First-principles data

Calculations on In substituting for Mg (site 2 of 2) in Mg2SnSiAs4 [I-4] (1 in 10) with LDA (remark: doubtful: it includes the strain energy of another functional's geometry) yield a substitutional energy of 1.45 eV. With HSE06+BSE, we obtain for a 2D slab of Cu2CrSe4 [No. 121] (1 monolayer) an exciton binding energy (lowest direct state) of 0.769 eV and an excitation energy of the lowest-lying bright excitonic state of 1.010 eV. With r2SCAN, we obtain for Sr4Zn [I4/m] a cell parameter a of 10.45 angstrom, a cell length c of 4.091 angstrom, a mass per unit volume of 3.094 g/cc, a mean NN distance of 3.409 angstrom and a minimum atomic pair distance r_min of 3.409 angstrom. With HSE06, we obtain for weberite-type Ag2Te2O7 a mean density of states in a window of roughly ±0.4 eV centred on E_F of 0.023 states/eV per atom.